Computed values

When HfPt$_2$S$_5$Se in P3m1, #156 is calculated with LAK (remark: doubtful: it includes the strain energy of another functional's geometry), the formation energy from the elements is -0.9 eV atom⁻¹.
When GaAl$_4$BN$_6$ in Cm, #8 is calculated with PET-MAD-S 1.6 (machine-learned potential), the lowest zone-centre optic mode frequency (negative when imaginary) is -246.6 1/cm.